PtAuSe2 (P2/m, No. 10); MACE-MPA-0 (machine-learned potential); lowest zone-centre optic mode frequency (negative when imaginary) 29.58 1/cm